* monoclinic Li5GaS4 (lithium gallium sulfide) [#11], substitutional iodine on the sulfur site (I_S) (site 1 of 3), 1-in-16 replacement: LC-ωPBE calculated energy gap between occupied and unoccupied states 5.674 eV, total magnetic moment per cell 1 μ_B, highest spin moment of any atom 0.318 μ_B